Computed values

B2 IrAl | SevenNet-0 (machine-learned potential) | modulus of rigidity (Hill average) 30.02 GPa | E_VRH 86.41 GPa | C11 258.1 GPa | C12 226.1 GPa | C44 45.75 GPa | VRH Poisson's ratio 0.439
In2GaN3 (P3m1) | r2SCAN | modulus of rigidity (Hill average) 64.93 GPa | E_VRH 170.5 GPa | C11 252.6 GPa | C12 102.7 GPa | C13 87.93 GPa